monoclinic Pb2GeTa4O13 in P21; r²SCAN; mass per unit volume 7.98 g cm⁻³; energy relative to competing phases 11 meV/atom
tetragonal Pd3Fe3Mn2 in P-4m2; r²SCAN; mass per unit volume 8.85 g cm⁻³; energy relative to competing phases 164 meV/atom; cohesive energy Ec 4.24 eV/atom; D(EF) 0.49 per eV per atom
α-NbO2 in I41/a; r²SCAN+rVV10; mass per unit volume 5.91 g cm⁻³; energy relative to competing phases -37 meV/atom; cohesive energy Ec 6.97 eV/atom; vs observed: density 5.9 g/cm³ (single crystal, 293 K), cohesive energy 6.9272 eV per atom (tetragonal, 0 K)
rhombohedral Nb4MgLi2O8 in R-3m; r²SCAN; mass per unit volume 5.57 g cm⁻³; cohesive energy Ec 6.19 eV/atom
W5Si3 in I4/mcm; r²SCAN; mass per unit volume 14.38 g cm⁻³; energy relative to competing phases 175 meV/atom; cohesive energy Ec 6.73 eV/atom; D(EF) 0.68 per eV per atom; vs observed: density 14.523 g/cm³ (tetragonal)
CaAl2Si2-type Cd2BaAs2; r²SCAN+rVV10; mass per unit volume 6.25 g cm⁻³; energy relative to competing phases -87 meV/atom; cohesive energy Ec 3.00 eV/atom
rhombohedral Al8Bi8SrBa15O48 in R3m; r²SCAN; mass per unit volume 7.31 g cm⁻³; energy relative to competing phases 82 meV/atom; cohesive energy Ec 5.10 eV/atom; D(EF) 0.15 per eV per atom
tetragonal Ti6C2N in P42/mnm; r²SCAN; mass per unit volume 4.68 g cm⁻³; energy relative to competing phases 4 meV/atom; cohesive energy Ec 6.33 eV/atom; D(EF) 0.57 per eV per atom
tetragonal Sn2Pb2Cu4Li7Na in P-42m; r²SCAN; mass per unit volume 6.18 g cm⁻³; energy relative to competing phases 55 meV/atom; cohesive energy Ec 2.74 eV/atom; D(EF) 0.27 per eV per atom
cubic SnZn3 in Fm-3m; r²SCAN; mass per unit volume 7.13 g cm⁻³; energy relative to competing phases 281 meV/atom; cohesive energy Ec 1.64 eV/atom; D(EF) 0.36 per eV per atom
BaRu2O8 in Fddd; r²SCAN; mass per unit volume 4.47 g cm⁻³; energy relative to competing phases 52 meV/atom; cohesive energy Ec 4.71 eV/atom
trigonal BiPbBaTlAsF5 in P3m1; rev-vdW-DF2; mass per unit volume 6.89 g cm⁻³; energy relative to competing phases 38 meV/atom; D(EF) 0.03 per eV per atom
PbThN2 in R-3m; r²SCAN+rVV10; mass per unit volume 10.67 g cm⁻³; cohesive energy Ec 5.59 eV/atom
tetragonal HgTl2Se2 in I4/mmm; r²SCAN+rVV10; mass per unit volume 7.84 g cm⁻³; energy relative to competing phases 128 meV/atom; cohesive energy Ec 2.39 eV/atom
tetragonal Ga2MoTi5H2 in P4/mmm; r²SCAN; mass per unit volume 6.08 g cm⁻³; energy relative to competing phases 66 meV/atom; cohesive energy Ec 4.35 eV/atom; D(EF) 0.56 per eV per atom
orthorhombic AuMnBiO5 in Pbam; r²SCAN+U; mass per unit volume 8.75 g cm⁻³; energy relative to competing phases 10 meV/atom